crystal & space group & case & functional & result \\
\hline
ordered Cd0.5Zn0.5Te & Cm, #8 & - & r2SCAN+rVV10 and r2SCAN & position of the strongest Raman peak 126 cm⁻¹; percentage contribution of the strongest mode to the total integrated Raman intensity 52; Raman efficiency (strongest line) 190 ×10⁻⁹ per cm per sr; combined scattering efficiency of all Raman-active modes 360 ×10⁻⁹ per cm per sr; average ion-clamped dielectric constant 7.52 \\
Na5GaGe2 (sodium gallium germanide) & P21/m, #11 & free carriers (electrons) & HSE06 + spin-orbit coupling & absolute Seebeck coefficient S(T = 600 K) at doping level N = 1e+18 cm⁻³ -283 uV/K; absolute Seebeck coefficient S(T = 600 K) at doping level N = 1e+19 cm⁻³ -171 uV/K; absolute Seebeck coefficient S(T = 600 K) at doping level N = 1e+20 cm⁻³ -91 uV/K \\